First-principles data

When the Ru(C₂H₅)Cl₃* + H* -> RuCl₃* + C₂H₆* step on the Al-terminated RuAl(100) slab is calculated with harmonic transition-state theory on rev-vdW-DF2 (remark: this method missed its lab check on barriers; a lower minimum lies just before the saddle), the log10 of the site-normalized forward rate constant in s⁻¹ at unit coverages, 200 °C is 7.0, the log10 of the site-normalized forward rate constant in s⁻¹ at unit coverages, 300 °C is 8.2 and the log10 of the site-normalized forward rate constant in s⁻¹ at unit coverages, 400 °C is 9.0.
We ran harmonic transition-state theory on r2SCAN+rVV10//rev-vdW-DF2 on *CH3C(O)2CHC(CH3)O + *O → *CH3C(O)2CHC(CH2)O + *OH on Mo(111) (remark: the same calculation in rev-vdW-DF2 missed its lab check on barriers) and found that its log10 of the site-normalized forward rate constant in s⁻¹ at unit coverages, 200 °C is 7.5, its log10 of the site-normalized forward rate constant in s⁻¹ at unit coverages, 300 °C is 8.4, its log10 of the site-normalized forward rate constant in s⁻¹ at unit coverages, 400 °C is 9.0 and its log10 k_b (s⁻¹ per site, unit coverages) at 300 °C is 10.4.
We ran harmonic transition-state theory on optB88-vdW//rev-vdW-DF2 on the elementary step SiHCH3* + * → CH3* + SiH* on Ru(0001) (remark: the same calculation in rev-vdW-DF2 missed its lab check on barriers; a bond is so stretched that an adsorbate may be little more than its pieces; the barrier may be far too high, as the path may not begin at the reactant's lowest pose) and found that its base-10 logarithm of the forward reaction rate constant in s⁻¹ at 200 °C is 0.9, its base-10 logarithm of the forward reaction rate constant in s⁻¹ at 300 °C is 2.9 and its base-10 logarithm of the forward reaction rate constant in s⁻¹ at 400 °C is 4.3.
We ran harmonic transition-state theory on RPBE//rev-vdW-DF2 on the reaction Si(CH3)2(OCH(CH2N(CH3)2)(CH3))* → Si(CH3)(OCH(CH2N(CH3)2)(CH3))* + CH3* on Cu(111) and found that its base-10 logarithm of the forward reaction rate constant in s⁻¹ at 200 °C is 2.4, its base-10 logarithm of the forward reaction rate constant in s⁻¹ at 300 °C is 4.4, its base-10 logarithm of the forward reaction rate constant in s⁻¹ at 400 °C is 5.8 and its log10 k_b (s⁻¹ per site, unit coverages) at 300 °C is 10.0.
We ran harmonic transition-state theory on optB88-vdW//rev-vdW-DF2 on the reaction Ru(OH)* → Ru* + OH* on Ru/Si-terminated CsCl-type RuSi(110) (remark: the same calculation in rev-vdW-DF2 missed its lab check on barriers; the surface itself rearranges) and found that its base-10 logarithm of the forward reaction rate constant in s⁻¹ at 200 °C is 5.3, its base-10 logarithm of the forward reaction rate constant in s⁻¹ at 300 °C is 6.6, its base-10 logarithm of the forward reaction rate constant in s⁻¹ at 400 °C is 7.4 and its log10 k_b (s⁻¹ per site, unit coverages) at 300 °C is 8.6.
When the reaction Ta(Cp)* → Ta(cyclo[CCHCHCHCH])* + H* on Al-terminated Al3Ta(110) is calculated with harmonic transition-state theory on r2SCAN+rVV10//rev-vdW-DF2 (remark: the same calculation in rev-vdW-DF2 missed its lab check on barriers), the base-10 logarithm of the forward reaction rate constant in s⁻¹ at 200 °C is -6.0, the base-10 logarithm of the forward reaction rate constant in s⁻¹ at 300 °C is -2.8, the base-10 logarithm of the forward reaction rate constant in s⁻¹ at 400 °C is -0.5 and the log10 k_b (s⁻¹ per site, unit coverages) at 300 °C is 5.0.
When the reaction CH2CH2OH* → CH2CHOH* + H* on Co(0001) is calculated with harmonic transition-state theory on RPBE//rev-vdW-DF2, the base-10 logarithm of the forward reaction rate constant in s⁻¹ at 200 °C is 8.1, the base-10 logarithm of the forward reaction rate constant in s⁻¹ at 300 °C is 8.9, the base-10 logarithm of the forward reaction rate constant in s⁻¹ at 400 °C is 9.5 and the log10 k_b (s⁻¹ per site, unit coverages) at 300 °C is 6.6.
We ran harmonic transition-state theory on optB88-vdW//rev-vdW-DF2 on (CH3)2NNH2(a) → N(CH3)2(a) + NH2(a), HfN(100), Hf/N termination (remark: the same calculation in rev-vdW-DF2 missed its lab check on barriers; the program warned about an electronic state) and found that its base-10 logarithm of the forward reaction rate constant in s⁻¹ at 200 °C is 11.9, its base-10 logarithm of the forward reaction rate constant in s⁻¹ at 300 °C is 12.2, its base-10 logarithm of the forward reaction rate constant in s⁻¹ at 400 °C is 12.4, its log10 k_b (s⁻¹ per site, unit coverages) at 300 °C is -14.1 and its log10 of the fraction of gas-phase collisions with the surface that lead to reaction at 300 °C is 0.0.
When Al(C2H5)Cl(a) → AlCl(a) + C2H5(a), IrAl(110), Al/Ir termination is calculated with harmonic transition-state theory on r2SCAN+rVV10//rev-vdW-DF2 (remark: the same calculation in rev-vdW-DF2 missed its lab check on barriers), the base-10 logarithm of the forward reaction rate constant in s⁻¹ at 200 °C is 6.5, the base-10 logarithm of the forward reaction rate constant in s⁻¹ at 300 °C is 7.5, the base-10 logarithm of the forward reaction rate constant in s⁻¹ at 400 °C is 8.2 and the log10 k_b (s⁻¹ per site, unit coverages) at 300 °C is 5.0.
We ran harmonic transition-state theory on RPBE//rev-vdW-DF2 on the reaction CH3NH(a) → CH3N(a) + H(a) on δ-Ni2Si(100), Ni termination, b < a < c axis convention and found that its base-10 logarithm of the forward reaction rate constant in s⁻¹ at 200 °C is -1.9, its base-10 logarithm of the forward reaction rate constant in s⁻¹ at 300 °C is 0.8, its base-10 logarithm of the forward reaction rate constant in s⁻¹ at 400 °C is 2.6 and its log10 k_b (s⁻¹ per site, unit coverages) at 300 °C is 3.8.
When the reaction Ir(CH2CHCHCH2)* + O* → Ir(CH2CHCCH2)* + OH* on Ir(211) is calculated with harmonic transition-state theory on RPBE//rev-vdW-DF2, the log10 of the site-normalized forward rate constant in s⁻¹ at unit coverages, 200 °C is -5.5, the log10 of the site-normalized forward rate constant in s⁻¹ at unit coverages, 300 °C is -2.3, the log10 of the site-normalized forward rate constant in s⁻¹ at unit coverages, 400 °C is 0.0 and the log10 k_b (s⁻¹ per site, unit coverages) at 300 °C is 2.8.
We ran harmonic transition-state theory on r2SCAN+rVV10//rev-vdW-DF2 on CCHCHCHC* → CHCHCHC* + C* on the Si/Ti-terminated C54-TiSi2(131) surface (a < b < c) (remark: the same calculation in rev-vdW-DF2 missed its lab check on barriers) and found that its base-10 logarithm of the forward reaction rate constant in s⁻¹ at 200 °C is -5.8, its base-10 logarithm of the forward reaction rate constant in s⁻¹ at 300 °C is -2.4 and its base-10 logarithm of the forward reaction rate constant in s⁻¹ at 400 °C is -0.1.